r2SCAN+rVV10, from the Fermi surface run on hexagonal Li5Ir2PdPt2 [P-6m2] finished: mean plasma frequency = 6.67 eV